First-principles data

| Compound | Theory | Mean Born charge (Sb) [e] | Mean Born charge (Se) [e] |
|---|---|---|---|
| a-Sb–Se (29 at.% Sb and 71 at.% Se) | r2SCAN+rVV10 | 2.91 | -1.19 |